formula  case  method  shortest intracluster Nb–Nb distance [Å]  min. distance to a surface sulfur atom [Å]  net Bader charge of the cluster [e]  Hirshfeld net spin population N↑ − N↓ of the cluster [μB]  cluster–support adhesion energy, E_adh (gas-phase cluster fixed in the adsorbed geometry as reference, positive for binding) [eV]
Nb_4 cluster on monolayer WS₂  lowest in energy among the flat-lying isomers  r²SCAN+rVV10  2.27  2.40  1.61  1.2  4.10